Mn2TiSn in Fm-3m, #225 / DFT (r2SCAN) / magnetic moment 1.28 μB/atom
Na3US4 in P2/c, #13 / DFT (r2SCAN) / magnetic moment 0.00 μB/atom